Simulation summary

Calculations on Lu2Ni2In (space group Cmmm) (with the a axis shorter than b) with r2SCAN + Boltzmann transport (remark: this method missed its lab check) yield a phonon-limited resistivity at 295 K (along a) of 10.2 μΩ cm, a phonon-limited resistivity at 295 K (along b) of 33.2 μΩ cm, a phonon-limited resistivity at 295 K (along c) of 12.3 μΩ cm and a phonon-limited resistivity at 295 K (averaged over directions) of 14.3 μΩ cm.
With r2SCAN + Boltzmann transport, we obtain for CoPtO2 (space group R-3m) (remark: this method missed its lab check) a phonon-limited resistivity at 295 K (along a) of 2.35 μΩ cm, a phonon-limited resistivity at 295 K (along c) of 5170 μΩ cm and a phonon-limited resistivity at 295 K (averaged over directions) of 3.52 μΩ cm.